Calculated properties

compound, space group, case, theory, result
Nb6InSn, Pm-3, -, PBEsol, density of states within about 0.2 eV of the Fermi level 1.483 states/eV per atom
Ba2SrNP, P4/mmm, -, optPBE-vdW, bulk modulus 44 GPa
Nb5Zn, P-62m, -, PET-MAD-S 1.6 (machine-learned potential), formation energy 0.21 eV/atom
Ru7Pd, Im-3m, on the lattice of Fe7Pd, HSEsol, density of states within about 0.2 eV of the Fermi level 1.116 states/eV per atom
D022 NbGa3, -, "under uniaxial strain of +1.6% in the [001] direction, other dimensions fixed", PET-OMat-S (machine-learned potential), "energy relative to the unstrained cell 3.065 meV/atom; uniaxial stress, positive in tension 3.734 GPa"
BeMgSe2, No. 122, -, HLE17, calculated smallest direct gap 4.063 eV
Mg6Si2N, No. 225, -, PBEsol, Poisson's ratio (Hill average) 0.234; longitudinal speed of sound in a polycrystal 7.240 km/s; transverse speed of sound in a polycrystal 4.267 km/s; elastic Debye temperature 550.4 K
scandium niobate (ScNbO4), No. 15, -, r²SCAN, mean distance from Nb to its 4 nearest neighbours 1.890 Å
Sb2N2TeSe, P-1, -, rVV10, formation energy 0.00 eV/atom
NaSr2AcTe2Se2, No. 10, -, DD-r²SCANH, calculated smallest direct gap 2.714 eV
InGa5As6, No. 156, -, MACE-MPA-0+D3(BJ) (machine-learned potential), formation energy -0.28 eV/atom
CdZnO2, No. 115, same cell size and shape as MgZnO2, r²SCAN+rVV10, calculated band gap 0.37 eV